Simulation summary

the reaction HCOOH* → COOH* + H* on Ru(10-15) precovered with 2.4 Me-amd per nm², 1.69 nm² cell, Me-amd: N,N'-dimethylacetamidinate by harmonic transition-state theory on optB88-vdW//rev-vdW-DF2 (remark: the same calculation in rev-vdW-DF2 missed its lab check on clean surfaces' barriers; any barrier to entering the layer is left out; no saddle, as the path falls straight to the products) -> log10 of the reaction probability per collision from the gas (300 °C, if the layer doesn't block it) 0.0